Within DFT-r2SCAN, an O atom (bonded to 1 In and 3 Zn at 1.98 to 2.16 Å) in amorphous In-Ga-Zn oxide (In:Ga:Zn = 1:1:4) (defect-free, quenched sample 6) (remark: such values missed their lab check; a learned potential made the glass) is found to have a ¹⁷O quadrupole coupling constant (C_Q) of -1.98 MHz and a quadrupolar asymmetry parameter ηQ of 0.54.